Calculated properties

gas-phase TeI homolysis to Te and I
functional: CCSD(T)//ωB97X-D3(BJ)
remark: not checked against measurements
bond dissociation energy D_0: 1.70 eV

MgSiO3 (amorphous), reaction Si-O + NH3 → Si-NH2 + H-O of one molecule with one Si-O bond, for cleavage of an individual 1.65 Å Si–O bond chosen for a low-lying transition state, target Si bearing 4 O, departing O shared by 1 Si and 2 Mg at 93° and 113° to that bond
functional: r²SCAN on r²SCAN+rVV10 geometries
remark: barely checked against measurements; a learned potential made the glass; other bonds change too; probably about 0.2 eV too low, to judge by coupled cluster on molecules; the search is unsure in glasses with a metal; the highest of 2 saddles; includes the molecule's move from another atom, where it may react more easily
E_act with respect to the molecule's most favorable state next to the bond: 1.93 eV

CO-precovered Rh(111) (6.0 CO per nm²) with adsorbed OH, 1.01 nm² of surface per periodic cell
functional: rev-vdW-DF2
Bader charge on the adsorbate (net): -0.41 e
adsorption-induced work function change: -0.32 eV
highest harmonic vibrational frequency of the adsorbate: 3583 cm^-1

clean Si(001)-2×1, with one Ge atom in the nearest like top site that isn't bonded to the site, reaction SiH2Cl2(g) → SiHCl2* + H* (dissociative adsorption) at the two atoms of one dimer (bare Si and bare Si), 2.36 nm² cell
functional: HSE06-D3(BJ)//r²SCAN+rVV10
remark: not checked against measurements
reactant adsorption energy (negative if bound): -0.65 eV
reaction energy ΔE, separated reactants → product: -2.49 eV